Si dangling bond (backed by three Si) with added OH near the Al2O3/Si(001) interface, bottom interface Si(001)/Al2O3, no. 2, 0.6 Å on the Si side / hybrid DFT (HSE06) (remark: one site in one model; the site was built around H, so may be tight; a lower structure may be missing; its depth differs with its charge; not checked against measurements) / passivation ΔE referenced to molecular O2 and H2, midgap Fermi level of Si, negative if exothermic: -4.43 eV / energy of passivation by H2O with elimination of 1/2 H2 (E_F midway between the Si VBM and CBM, negative if exothermic): -1.82 eV
As dangling bond (backed by three Ga) with added OH near the interface of HfO2 on GaAs(110), depth 1.1 Å in GaAs, interface 2 = lower (110) GaAs face meeting HfO2 / DFT (r2SCAN) (remark: one site in one model; the site was built around H, so may be tight; a lower structure may be missing; the passivant doesn't stay bonded at the defect; the defect moves or rebonds away from this site; its depth differs with its charge; not checked against measurements) / passivation reaction energy (negative if exothermic) exchanging atoms with O2 molecules and H2 molecules at a Fermi level at mid-gap of GaAs: -3.69 eV / ΔE_pass for H2O → 1/2 H2 passivation (exothermic < 0), E_F at midgap of GaAs: -1.20 eV
Ge dangling bond (backed by three Ge) with added OH near the GeO2/Ge(001) interface, 1.5 Å deep in Ge, measured from interface 2 / DFT (r2SCAN) (remark: one site in one model; the site was built around H, so may be tight; a lower structure may be missing; not checked against measurements) / passivation ΔE referenced to molecular O2 and H2, midgap Fermi level of Ge, negative if exothermic: -3.00 eV / energy of passivation by H2O with elimination of 1/2 H2 (E_F midway between the Ge VBM and CBM, negative if exothermic): -0.51 eV